DFT results

- zinc-blende BeS: LDA computed band gap 2.9 eV [measured: band gap = 5.5 eV]
- stannite CdCu2GeSe4: PBEsol average volume per atom 23 A^3/atom
- Zn2MgBa (Fm-3m, no. 225): MACE-MPA-0 (machine-learned potential) formation enthalpy -0.1 eV atom⁻¹
- LaNiSi2 (R3m): PBEsol formation enthalpy -0.7 eV atom⁻¹
- VAl (Cmmm): OFR2 density of states within about 0.2 eV of the Fermi energy 0.592 states/eV per atom, ⟨v_F⟩ 3.697 10⁵ m/s, Drude plasma energy ħω_p averaged over directions 4.575 eV, ρ_0λ averaged over transport directions 11.77 10⁻¹⁶ Ω m²
- Ga2I3Br (C2, no. 5): r2SCAN+D3(BJ) (remark: doubtful: it relaxed to a cell whose proportions differ from the given one's by over 8%) bulk modulus B 9 GPa
- ZnCd3Se3Te (Pm, no. 6), -2.4% biaxial strain in the (010) plane: PET-MAD-S 1.6 (machine-learned potential) lowest q = 0 optical phonon frequency ν_opt (minus sign if imaginary) 34.03 cm⁻¹
- Hg2Cd3S5 (R3m, no. 160): HSE06 lattice constant a 4.174 Å, lattice parameter c 51.07 Å, volumetric mass density 5.812 g cm⁻³, mean nearest-neighbour distance 2.554 Å, shortest center-to-vertex distance in the Hg coordination polyhedron 2.560 Å, maximum distance from Hg to its first-shell neighbors 2.564 Å
- Mg2ZnN2 (I4/mmm), at 16 GPa: PBEsol average volume per atom 11 A^3/atom
- Y2AuZn (Pm): MACE-MPA-0 (machine-learned potential) (remark: doubtful) average volume per atom 24 A^3/atom
- Pt2MgSrSi2 (P-3m1, no. 164): r2SCAN ρλ product along [001] 95.95 10⁻¹⁶ Ω m²
- SnW3 (Pm-3n, no. 223): r2SCAN (remark: without LO-TO splitting) top zone-centre optical mode 222 cm⁻¹
- Sn2O3 (P21/c, no. 14): BLYP computed band gap 1.3 eV
- InZn2SrSi (C2, no. 5): r2SCAN density of states within about 0.4 eV of the Fermi energy 0.218 states/eV per atom, Γ-point frequency of the computational cell's topmost phonon branch 316.9 cm⁻¹
- Ge2O3 (R-3, no. 148): r2SCAN harmonic mean of the directional hole effective masses 0.681 m₀
- Pd2Pt2Co (I4mm, no. 107), on the lattice of CoPt2Ni2: r2SCAN density of states within about 0.2 eV of the Fermi energy 1.081 states/eV per atom, spin polarization ratio near the Fermi energy -27.40 %, largest atomic spin magnetic moment 2.138 μ_B